Calculated properties

AgPtF6 [P-1, no. 2] / r²SCAN / E_f: -1.48 eV per atom
CsInSnCl6 [Pna21] / HSEsol / E_f: -1.41 eV per atom
RbNa2Au3Bi2 [R-3m, no. 166] / HSEsol / E_f: -0.35 eV per atom
Fe4Cl13 [P-1, no. 2] / r2SCAN+rVV10 / E_f: -1.03 eV per atom
K2CrReO6 [Fm-3m, no. 225] / r²SCAN / E_f: -2.06 eV per atom
NbB [I41/amd, no. 141] / r²SCAN / E_f: -0.83 eV per atom
Rb4Cu5O10 [Fmmm, no. 69] / r²SCAN / E_f: -1.00 eV per atom
CaNiRu [Imma, no. 74] / r²SCAN / E_f: -0.04 eV per atom
YSeF [P42/mmc, no. 131] / r²SCAN / E_f: -3.18 eV per atom
LiI [Cmcm, no. 63] / r2SCAN+rVV10 / E_f: -1.31 eV per atom; vs experiment: LiI (cubic, Fm-3m): formation enthalpy = -270.3 kJ/mol, or -1.401 eV/atom (298 K)
Li2ZrCl6 [P-31m, no. 162] / r²SCAN / E_f: -2.08 eV per atom
BaBePH [P3m1, no. 156] / r²SCAN / E_f: -0.81 eV per atom
PbSe [R-3, no. 148] / PBE / E_f: -0.46 eV per atom; vs experiment: PbSe (clausthalite, Fm-3m): formation enthalpy = -24.6 kcal/mol, or -0.533 eV/atom
cubic Rb2Se / r²SCAN / E_f: -1.26 eV per atom
γ-GeTe [Pnma, no. 62] / HSEsol / E_f: -0.05 eV per atom; vs experiment: GeTe (R3m): formation enthalpy = -7.8 kcal/mol (298 K)
AlSiTe3 [P-31m, no. 162] / vdW-DF3-opt2 / E_f: -0.25 eV per atom
BeGaReO6 [P21, no. 4] / r2SCAN+rVV10 / E_f: -2.05 eV per atom
LiBaZr2F11 [C2/m] / r²SCAN / E_f: -3.94 eV per atom
Hf6CoGa2 [P-62m, no. 189] / PBE / E_f: -0.38 eV per atom
Cs2TaCl6 [Fm-3m, no. 225] / PBE / E_f: -1.72 eV per atom; vs experiment: formation enthalpy = -1711 kJ/mol, or -1.97 eV/atom (single crystal, 298 K)
BaGaGeH [P3m1, no. 156] / r²SCAN / E_f: -0.62 eV per atom
Mg2MnH7 [Imm2, no. 44] / PBEsol / E_f: -0.24 eV per atom
Zr2AlN [P-3m1] / r2SCAN+rVV10 / E_f: -1.12 eV per atom
CsSbF6 [R-3, no. 148] / r2SCANh / E_f: -2.83 eV per atom